Simulation summary

Formula	Symmetry	System	Functional	Remark	Result
CaAu2F12	P-4m2	-	r2SCAN+rVV10	-	barrier to sliding 3.24 meV/Å²; barrier to sliding, at the harder gap if there are two 3.24 meV/Å²
Sm2MgGe2	P4/mbm	-	r2SCAN meta-GGA	-	volume 23.6 Å³ per atom
tetragonal CsZr2OTe2	#123	-	r2SCAN+rVV10	-	density 5.82 g/cm³; energy above competing phases 25 meV/atom; cohesive energy 5.22 eV/atom; states at Fermi level 0.24 per eV per atom
monoclinic Sr2P2S6	#14	start: r²SCAN	GW (G0W0 from r2SCAN)	-	theoretical band gap 4.99 eV
Nb4N5	I4/m	-	r2SCAN meta-GGA	-	lowest plasma frequency of any direction 2.88 eV; highest plasma frequency of any direction 7.74 eV; plasma frequency along a 2.88 eV; plasma frequency along b 2.88 eV; plasma frequency along c 7.74 eV; root-mean-square Fermi velocity 7.50 10⁵ m/s
CrB-type LaGa	-	-	r2SCAN meta-GGA	-	volume 28.0 Å³ per atom
TlMgF3	P63/mmc	-	r2SCAN meta-GGA	-	formation energy -3.07 eV per atom
triclinic La3O4(NO3)	#2	-	r2SCAN meta-GGA	-	mean surface energy of the equilibrium shape 0.33 J/m²; share of the equilibrium shape on its main form of face 41 %; flatness of the equilibrium shape 1.19; elongation of the equilibrium shape 1.71; sphericity of the equilibrium shape 0.80; formation energy of a 5 nm particle -2.614 eV per atom
delafossite PrCuO2	-	-	HSE06 hybrid DFT	4f levels left out	theoretical least direct gap 3.81 eV
monoclinic LiSrAlN2	#10	-	HSEsol	-	theoretical band gap 2.11 eV
tetragonal HfPt5Sn	#123	neutral Pt monovacancy, Pt-rich	r2SCAN meta-GGA	-	formation energy 1.69 eV
NaLi5Ga7AlSb2Te12	P1	-	r2SCAN meta-GGA	-	theoretical band gap 1.61 eV
orthorhombic CaCoSi2	#63	-	r2SCAN meta-GGA	-	density 3.88 g/cm³; energy above competing phases 68 meV/atom; cohesive energy 4.51 eV/atom; states at Fermi level 0.53 per eV per atom
rhombohedral Ag3Nb4O12	#148	-	a learned potential, on slabs that it relaxed and DFT didn't	-	mean surface energy of the equilibrium shape, from slabs that a learned potential relaxed and DFT didn't 0.70 J/m²; share of the equilibrium shape on its main form of face, from slabs that a learned potential relaxed and DFT didn't 43 %; flatness of the equilibrium shape, from slabs that a learned potential relaxed and DFT didn't 1.51; elongation of the equilibrium shape, from slabs that a learned potential relaxed and DFT didn't 1; sphericity of the equilibrium shape, from slabs that a learned potential relaxed and DFT didn't 0.87
monoclinic Si15BC16(010)	#8	-	r2SCAN meta-GGA	-	ionization energy 5.54 eV
orthorhombic YTa3O9	#26	-	r2SCAN meta-GGA	-	volume 13.2 Å³ per atom
trigonal V2Re(10-13)	#164	-	r2SCAN meta-GGA	-	surface energy 3.63 J/m²
2H-VS2	-	-	HSE06 hybrid DFT	-	theoretical least direct gap 0.93 eV
Ag2GeS3	Cmc21	-	HSE06 hybrid DFT	-	magnetic moment 0.00 μB per atom
orthorhombic BaNb8O14	#55	interstitial H atom	r2SCAN, against HSE06's band edges	-	formation energy of interstitial H⁺ at the valence-band top -0.69 eV
tetragonal Zr12Sn2RuTaO32	#121	-	r2SCAN meta-GGA	-	magnetic moment 0.00 μB per atom
Zr19Te20	Pm	(10-5) surface	r2SCAN meta-GGA	-	surface energy 1.00 J/m²
Tl3LuIn2Se6	C2/m	(10-1) surface	r2SCAN+rVV10	-	surface energy 0.40 J/m²
Hf2Zr6C7	P4332	-	r2SCAN meta-GGA	-	mean surface energy of the equilibrium shape 1.84 J/m²; flatness of the equilibrium shape 1; elongation of the equilibrium shape 1; formation energy of a 5 nm particle -0.770 eV per atom